DFT results

porous OSG (SiCOH) network of composition Si27C18O45H54 with three Si atoms for every two methyl groups, one Kr atom | rev-vdW-DF2 on r2SCAN+rVV10 geometries (remark: not checked against measurements; the glass is a bond-switching model) | solution energy at the most stable site (relative to the free gas, negative if bound, median of 5 cells): -0.23 eV
dissociation of adsorbed CHNCH into adsorbed CHNC and H on Ir(111) | harmonic transition-state theory on optB88-vdW//rev-vdW-DF2 (remark: the same calculation in rev-vdW-DF2 missed its lab check on barriers) | log10 of the forward rate constant in s⁻¹ at 200 °C: 6.8 | log10 of the forward rate constant in s⁻¹ at 300 °C: 7.9 | log10 of the forward rate constant in s⁻¹ at 400 °C: 8.7 | log10 of the site-normalized backward rate constant in s⁻¹ at unit coverages, 300 °C: 7.8
a-InGaZnO4 obtained at a quenching rate of 3 K ps⁻¹, O atom (of a hydroxyl; neighbours Ga at 1.88 Å (which has 4 O), Zn at 2.09 Å (4 O), Zn at 2.39 Å (4 O); H at 0.974 Å; 0.97 Å from the defect) at interstitial H (charge +1; as a hydroxyl; nearest metals Zn at 2.6 Å, Ga at 2.6 Å, Zn at 2.7 Å, In at 2.8 Å and In at 3.2 Å) | r2SCAN (remark: not checked against measurements; a learned potential made the glass; includes a lasting rearrangement of the glass; without the cell's charged background, about 0.2 eV higher per unit of positive charge; with the core hole its sign may differ) | initial-state O 1s core-level binding energy shift relative to the O average in the defect-free film: 0.93 eV | O 1s binding energy shift in the initial-state approximation, relative to the same atom without the defect: 1.41 eV
Ru(0001)/a-Al2O3/Ru(0001), O atom (bonded to 4 Al at 1.91 to 1.98 Å; 4.7 Å into the amorphous Al2O3 from the electrode's outer plane) in a stack | LAK ΔSCF on r2SCAN geometries (remark: atoms' shifts narrowly missed their lab check; one small model of the interface; the stack has a lower, rebuilt form; the oxide's binding energies are probably too high) | O 1s core-level binding energy referenced to E_F and calibrated against one experimental peak: 531.81 eV